| Crystal | Space group | Case | Method | Remark | Enthalpy of formation [eV per atom] |
|---|---|---|---|---|---|
| Ti₆MoCo₅ | Immm | - | r2SCAN | - | -0.37 |
| C₁₀H₇Cl₂NO₃S | P-1 | - | rVV10 | - | -0.31 |
| MgCd₂Te₃ | C222 | C222 order with 13% unlike pairs | PBEsol | - | -0.45 |
| ordered Hf₀.₅Zr₀.₅Si | P4/mmm | - | PBEsol | - | -0.67 |
| Hf₃Zr₃RuBi₂ | P-62m | - | AM05 | - | -0.40 |
| Sr3NbN3 | Cmcm | - | r2SCAN | - | -1.10 |
| IrNiZn₆ | Pmm2 | - | MACE-MPA-0 (machine-learned potential) | - | -0.19 |
| Sb₂Ga₂NAs₃ | P3m1 | - | HSE06 | doubtful: it includes the strain energy of another functional's geometry | 0.20 |
| CoCu₃Ni₄ | P4/mmm | - | PBEsol | - | 0.03 |
| MgCd₃SeTe₃ | Amm2 | - | HSE06 | - | -0.73 |
| Rb₃VTe₄ | I-43m | - | r2SCAN+D3(BJ)-ATM | - | -0.89 |
| Pb₃S₂Te | P-3m1 | P3m1 order with 17% unlike pairs | r2SCAN | - | -0.60 |
| Rb2Ag2SnSe4 | C222 | - | LDA | doubtful: it includes the strain energy of another functional's geometry | -0.54 |
| Co₂PdSi₂ | P4/mbm | - | LAK | doubtful: it includes the strain energy of another functional's geometry | -0.21 |
| NiPtGe₂ | P2₁/m | - | r2SCAN | - | -0.23 |
| Mn₂NbS₄ | C2/m | - | r2SCAN | doubtful: it relaxed to a cell whose proportions differ from the given one's by over 8% | -1.06 |